amorphous SiO₂ with a surface F coverage of 4.1 nm⁻², etch step (*O)2SiF2 + H(g) → (*O)SiHF2 + *O• (H• breaking the Si-O back bond, from the Si side), initial-state bond distances from one Si at the site: 1.56 and 1.58 Å to F, 1.60 and 1.61 Å to O, with the 1.60 Å bond breaking, surface cell of 1.45 nm²; r²SCAN+rVV10 (remark: one patch of a glass that a learned potential made; one site of one small amorphous model; the surface is metastable, as it has a lower form); Si-H distance at the transition state (a bond that the reaction forms): 1.50 Å; scissile Si–O bond length in the transition structure: 1.96 Å; lower bound on the magnitude of the TS imaginary frequency: 420 cm⁻¹